Computed values

According to RPBE//rev-vdW-DF2, Cl transfer from adsorbed SiClF₃ to the Ni/Si-terminated NiSi(010) surface (unit cell with b < a < c) to give SiF₃* and Cl* has an energy of the transition state relative to the gas-phase reactant of 0.87 eV.
At the optB88-vdW//rev-vdW-DF2 level, the reaction Rh(C2H4)2(Cp)* → Rh(C2H4)2* + (Cp)* on Rh(100) (remark: the same calculation in rev-vdW-DF2 missed its lab check; the barrier may be too low, as DFT didn't follow the whole path) shows an energy of the transition state relative to the gas-phase reactant of -3.13 eV.